Simulation summary

2H-MoS2 (space group #194), (Se_S + Cl_S) complex, 2H polytype, at the measured lattice, charge +1, atom: Mo with 4 S at 2.39 to 2.40 Å, 1 Cl at 2.46 Å and 1 Se at 2.52 Å, 2.5 Å from the defect
functional: HSE06 ΔSCF on r²SCAN geometries
remark: such values missed their lab check, which had only other elements
Mo 3d binding energy shift with respect to the pristine bulk: 0.55 eV

2H-WS2, (H_i + Mo_W) complex, 2H polytype, at the measured lattice, charge -1, atom: Mo with 6 S at 2.37 to 2.73 Å, part of the defect
functional: HSE06 ΔSCF on r²SCAN geometries
remark: such values missed their lab check, which had only other elements
Mo 3d XPS chemical shift vs. Mo on the W site (q = 0): -1.35 eV